Computed values

We ran LAK + Boltzmann transport with a constant mean free path on hexagonal titanium diboride (r2SCAN structure) (remark: the same calculation in r2SCAN missed its lab check) and found that its low-field Hall coefficient R0 for H ∥ a at T = 295 K is -20.8 ×10⁻¹⁰ m³/C, its low-field ordinary Hall coeff. (295 K, B ∥ c, n-type negative) is -13.6 ×10⁻¹⁰ m³/C and its directionally averaged low-field Hall coefficient R0 at T = 295 K is -18.4 ×10⁻¹⁰ m³/C.